First-principles data

With RPBE ΔSCF on r2SCAN+rVV10 geometries, we obtain for a surface Pt atom (bonded to 9 Pt, and to C of the adsorbate; 0.2 Å above the adsorbate-free surface's top heavy atom) beside the adsorbed product of the step GaMe3 → GaMe2* + Me* on adsorbate-free Pt(111) (adsorbed at an areal density of 0.94/nm²) (remark: its lab check passed, but had no case like this; the program warned about the relaxation's electronic state; the product may have lower forms) a core-level Pt 4f7/2 binding energy (from the Fermi level, calibrated to one measured line) of 71.44 eV and a core-level Pt 4f7/2 binding-energy shift (relative to the substrate's own line) of 0.38 eV.